Computed values

Calculations on cubic LiPt<sub>2</sub>Zn in Fm-3m, cubic with PBEsol yield a phonon-limited resistivity along the most conductive direction at room temperature of 3.86 μΩ·cm, a ratio of the resistivity along the least conductive direction to that along the most conductive of 1.00, a Ziman resistivity ρ<sub>e</sub>-ph at T = 77 K of 0.75 μΩ·cm, a phonon-limited temperature coefficient of resistivity α (300 K) of 0.36 % per K, an electron mean free time in the Drude model at room temperature of 27.6 fs and a plasma frequency (PBEsol) of 6.77 eV.

With r²SCAN, we obtain for tetragonal Sc<sub>2</sub>OsIn in P4/mmm, tetragonal a phonon-limited resistivity along the most conductive direction at room temperature of 8.71 μΩ·cm, a ratio of the resistivity along the least conductive direction to that along the most conductive of 2.45, an electrical resistivity due to phonon scattering at 77 K, calculated with Ziman's formula and the r2SCAN functional of 2.36 μΩ·cm, a phonon-limited temperature coefficient of resistivity α (r2SCAN, 300 K) of 0.36 % per K, a Drude momentum relaxation time at room temperature calculated with r²SCAN of 19.5 fs and a Drude plasma frequency calculated with r2SCAN of 4.17 eV.